Simulation summary

Q: What does r²SCAN give for ruthenium at the Σ5 (001) twist grain boundary in body-centered cubic molybdenum (segregation site: most open Mo, boundary area per solute atom = 0.99 nm²) (remark: this method missed its lab check)?
A: The solute binding energy relative to a substitutional site in bulk Mo, negative if bound is -0.64 eV.

Q: What does r²SCAN give for Cu at the Mo(110)/TiN(111) coincidence interface with N-terminated TiN (most open Mo site substituted (one solute per 0.98 nm²), 14:13 commensurate cells, misorientation 0.8°, TiN strains 0.2% and -2.7%) (remark: not checked against measurements; an idealized interface, with no sites tried inside the TiN)?
A: The solute binding energy relative to a substitutional site in bulk Mo, negative if bound is -0.25 eV.